Computed values

[HSE06] BGe₃V₅ (space group P6₃/mcm), point defect Ga_B, sublattice concentration 1/4: substitution energy = 2.16 eV
[r²SCAN] Al₂NbRhRu₂ (space group P4mm): lattice constant a = 3.060 Å, lattice constant c = 9.103 Å